Simulation summary

formula & space group & case & functional & remark & result \\
\hline
Hf2Mn2Zn & Immm & - & SevenNet-l3i5 (machine-learned potential) & doubtful: it relaxed to a cell whose proportions differ from the given one's by over 8%; without LO-TO splitting & maximum zone-center phonon frequency (no LO-TO splitting) 395 cm^-1 \\
silver dicyanamide & Pnma & +2.4% biaxial (100) strain at constant perpendicular cell length & HSE06 hybrid DFT & - & calculated E$_{gap}$ 4.87 eV \\